formula; space group; case; method; remark; specific surface energy [J/m2]
NiBa2P; Amm2, No. 38; (1 0 2)-oriented surface, spin polarisation off; DFT (r2SCAN); -; 0.5
HfV2; I41/amd; (110) surface; DFT (r2SCAN); -; 2.4
BaPtGe3; I4mm; (100) surface; DFT-PBE; -; 0.7
HfSi2; Fddd, No. 70; (3 1 1)-oriented surface; DFT (r2SCAN); -; 1.8
Ba2LiI5; I4/mcm, No. 140; (0 0 1)-oriented surface; r2SCAN+rVV10; -; 0.2
La2SF4; R-3m, No. 166; (01-12)-oriented surface; DFT (r2SCAN); perhaps lowered by a distortion; 0.8
ThPt3B; P4mm; (111) surface; r2SCAN+rVV10; -; 1.6
GaSrGeH; P3m1, No. 156; (01-11)-oriented surface; r2SCAN+rVV10; may be polar; 1.1